{"compound": "In4TlCl2Br3", "space_group": "C2/m", "method": "optB88-vdW", "remark": "doubtful", "hole effective mass m_h* harmonically averaged over directions [mₑ]": 0.359}
{"compound": "TaCs2OBr3Cl2", "space_group": "Fmm2", "method": "TM", "hole effective mass m_h* harmonically averaged over directions [mₑ]": 1.071, "enthalpy of mixing ΔH_mix from the I4mm end members Cs2TaOCl5 and Cs2TaOBr5 [meV per atom]": 0.864}
{"compound": "ordered In0.5Al0.5As0.25Sb0.75", "space_group": "Pmm2", "method": "r2SCAN+D3(BJ)-ATM", "hole effective mass m_h* harmonically averaged over directions [mₑ]": 0.134}
{"compound": "YGe2NbO8", "space_group": "I-4m2", "method": "PBEsol", "hole effective mass m_h* harmonically averaged over directions [mₑ]": 2.578, "isotropic shear modulus μ (Hill approximation) [GPa]": 80.21, "aggregate Young's modulus Y (VRH) [GPa]": 211.2, "elastic tensor component C11 [GPa]": 337.4, "elastic tensor component C12 [GPa]": 68.32}
{"compound": "MgSr2S3", "space_group": "P-3m1", "method": "rev-vdW-DF2", "hole effective mass m_h* harmonically averaged over directions [mₑ]": 0.507, "isotropic shear modulus μ (Hill approximation) [GPa]": 33.34, "aggregate Young's modulus Y (VRH) [GPa]": 84.03, "elastic tensor component C11 [GPa]": 95.04, "elastic tensor component C12 [GPa]": 39.69}
{"compound": "Mo2YLaN6", "space_group": "Pm", "method": "TASK", "remark": "doubtful", "hole effective mass m_h* harmonically averaged over directions [mₑ]": 0.951}
{"compound": "cuprous nitrate (CuNO3)", "space_group": "R-3c", "method": "AM05", "hole effective mass m_h* harmonically averaged over directions [mₑ]": 3.452}
{"compound": "AgScSrSe3", "space_group": "Cmcm", "method": "PBEsol", "hole effective mass m_h* harmonically averaged over directions [mₑ]": 0.346, "isotropic shear modulus μ (Hill approximation) [GPa]": 25.19, "aggregate Young's modulus Y (VRH) [GPa]": 65.46, "Poisson's ratio (Voigt–Reuss–Hill average)": 0.299, "isotropic aggregate V_P [km s⁻¹]": 3.920}
{"compound": "ordered CdS0.4Se0.4Te0.2", "space_group": "Imm2", "method": "r2SCAN", "remark": "doubtful", "hole effective mass m_h* harmonically averaged over directions [mₑ]": 0.299}
{"compound": "RhLaLi2O4", "space_group": "P2/m", "method": "optB88-vdW", "hole effective mass m_h* harmonically averaged over directions [mₑ]": 3.602}
{"compound": "ordered CsSnBr2Cl0.5I0.5", "space_group": "Amm2", "method": "r2SCAN", "hole effective mass m_h* harmonically averaged over directions [mₑ]": 0.127}
{"compound": "ordered LiMg0.5Zn0.5Sb", "space_group": "P-4m2", "method": "SOGGA", "hole effective mass m_h* harmonically averaged over directions [mₑ]": 0.162, "isotropic shear modulus μ (Hill approximation) [GPa]": 26.95, "aggregate Young's modulus Y (VRH) [GPa]": 67.12, "elastic tensor component C11 [GPa]": 83.25, "elastic tensor component C12 [GPa]": 18.60}
{"compound": "BaMgTe2", "space_group": "R-3m", "method": "MGGAC", "hole effective mass m_h* harmonically averaged over directions [mₑ]": 0.409}
{"compound": "Ga3Tl2P3S3", "space_group": "Pm", "method": "PBEsol", "hole effective mass m_h* harmonically averaged over directions [mₑ]": 0.796, "isotropic shear modulus μ (Hill approximation) [GPa]": 18.47, "aggregate Young's modulus Y (VRH) [GPa]": 48.61, "Poisson's ratio (Voigt–Reuss–Hill average)": 0.316, "isotropic aggregate V_P [km s⁻¹]": 3.624}
{"compound": "Sn3ZnPb2S6", "space_group": "C2/m", "method": "HSE06", "remark": "doubtful", "hole effective mass m_h* harmonically averaged over directions [mₑ]": 0.452}
{"compound": "AgLiIn2Se4", "space_group": "I-4", "method": "HLE16", "hole effective mass m_h* harmonically averaged over directions [mₑ]": 0.730}
{"compound": "CuAg2RbS2", "space_group": "I4/mmm", "method": "optB88-vdW", "remark": "doubtful: the gap is so narrow that the bands may be inverted", "hole effective mass m_h* harmonically averaged over directions [mₑ]": 0.813}
{"compound": "RbKO2", "space_group": "C2/c", "method": "SCAN+rVV10", "remark": "doubtful", "hole effective mass m_h* harmonically averaged over directions [mₑ]": 7.503}
{"compound": "TaLuN2O", "space_group": "Fmm2", "method": "PBEsol", "remark": "doubtful", "hole effective mass m_h* harmonically averaged over directions [mₑ]": 0.496}
{"compound": "ordered AgIn0.5Al0.5Se0.5S1.5", "space_group": "P1", "method": "TASK", "hole effective mass m_h* harmonically averaged over directions [mₑ]": 0.848}
{"compound": "ordered MgS0.6Se0.4", "space_group": "I-4m2", "method": "r2SCAN+D3(BJ)", "remark": "doubtful", "hole effective mass m_h* harmonically averaged over directions [mₑ]": 1.202}
{"compound": "Zn2MgSe3", "space_group": "I-4m2", "method": "PBEsol", "hole effective mass m_h* harmonically averaged over directions [mₑ]": 0.301, "isotropic shear modulus μ (Hill approximation) [GPa]": 22.48, "aggregate Young's modulus Y (VRH) [GPa]": 59.81, "elastic tensor component C11 [GPa]": 97.10, "elastic tensor component C12 [GPa]": 29.31}
{"compound": "K2MgZnAs2", "space_group": "P-4m2", "method": "LMBJ", "remark": "doubtful", "hole effective mass m_h* harmonically averaged over directions [mₑ]": 0.650}
{"compound": "Al4CaAs4Se", "space_group": "R3m", "method": "optB88-vdW", "hole effective mass m_h* harmonically averaged over directions [mₑ]": 0.305}